First-principles data

At the HSE level, the (10$\bar{1}$0) surface of Zr$_2$V$_3$Ru intermetallic [P6$_3$/mmc, #194] (d$_{slab}$ = 9.0 Å) shows a density of electronic states g(E) within roughly 0.2 eV on either side of the Fermi level of 0.717 states/eV per atom.
According to GGA-PBEsol, ordered Hf$_{0.5}$Ti$_{0.5}$S$_2$ [P2$_1$, #4] has a K$_0$ of 73 GPa.